DFT results

CsAgSnCl6 (P312), neutral Cu interstitial, 27-atom cell, from the pure elements; r2SCAN; E_form: 0.86 eV